Simulation summary

AlWNb$_{2}$C$_{2}$ (No. 186) | DFT-PBEsol (remark: without LO-TO splitting) | maximum zone-center phonon frequency (no LO-TO splitting): 696 cm⁻¹
RbTlSe (R3m) | DFT-PBEsol (remark: without LO-TO splitting) | maximum zone-center phonon frequency (no LO-TO splitting): 130 cm⁻¹
InAg$_{2}$BSe$_{4}$ (No. 82) | DFT-r2SCAN (remark: without LO-TO splitting) | maximum zone-center phonon frequency (no LO-TO splitting): 530 cm⁻¹
AlIr$_{2}$ZrY (No. 119), -1.2% strain applied along the [001] axis | DFT-PBEsol (remark: without LO-TO splitting) | maximum zone-center phonon frequency (no LO-TO splitting): 336 cm⁻¹